Simulation summary

rhombohedral AlBSb2 (R3m), substitutional Zn impurity at the B site, 1 in 7 by r²SCAN -> a-axis lattice constant 4.047 Å, unit-cell parameter c 20.54 Å, average bond length at the dopant site (4 nearest neighbors) 2.633 Å, volumetric strain based on volume per atom 1.888 %
InAl₂GaAs₃Sb (#1) by r²SCAN -> a-axis lattice constant 7.235 Å, unit-cell parameter b 8.340 Å, unit-cell parameter c 8.348 Å
TiSnS₄ (#74) by PBEsol -> a-axis lattice constant 6.853 Å, unit-cell parameter b 7.305 Å, unit-cell parameter c 10.16 Å, density ρ 3.851 g/cm³, mean distance to the closest neighbouring atom 2.454 Å, shortest interatomic contact 2.417 Å
Ti₂PBr (#187) by PBE -> a-axis lattice constant 3.369 Å, unit-cell parameter c 6.927 Å
PbCdTe₂ (#160) by PBE+D3(BJ) -> a-axis lattice constant 4.542 Å, unit-cell parameter c 24.96 Å
Ga₂AlPAs₂ (#119), at a (001) biaxial strain of +2%, indices referred to the ordered structure's axes by PBE -> a-axis lattice constant 4.085 Å, unit-cell parameter c 16.66 Å
In₃GaSe₄ (#156), S(Se) center (site 3 of 4), 1 out of 16 by PBE+D3(BJ) -> a-axis lattice constant 3.954 Å, unit-cell parameter c 16.56 Å, average bond length at the dopant site (3 nearest neighbors) 2.540 Å, volumetric strain based on volume per atom -0.656 %
MoNiSi (#216), Co(Ni) center, 25% Co substitution by PBE -> a-axis lattice constant 5.588 Å, average bond length at the dopant site (8 nearest neighbors) 2.407 Å, volumetric strain based on volume per atom -0.729 %
MgInAlO₄ (#160), Fe(Mg) center, 1 out of 4 by PBE -> a-axis lattice constant 3.317 Å, unit-cell parameter c 25.53 Å, average bond length at the dopant site (4 nearest neighbors) 2.002 Å, volumetric strain based on volume per atom 0.596 %
Zr3GeO8 (I-42m), V substituting for Zr (8-fold site), 1 in 6 by PBEsol -> a-axis lattice constant 4.973 Å, unit-cell parameter c 10.19 Å, average bond length at the dopant site (8 nearest neighbors) 2.108 Å, volumetric strain based on volume per atom -2.939 %
NbWSe₄, free-standing 2D crystal by r²SCAN -> a-axis lattice constant 3.406 Å, unit-cell parameter b 5.894 Å, mean distance to the closest neighbouring atom 2.549 Å, thickness between the outermost atoms 3.383 Å, mean interatomic distance between tungsten and its 6 nearest neighbouring atoms 2.551 Å
Ni₂Al₅ (#166) by PBE -> a-axis lattice constant 2.835 Å, unit-cell parameter c 43.08 Å, density ρ 4.192 g/cm³, mean distance to the closest neighbouring atom 2.522 Å, shortest interatomic contact 2.462 Å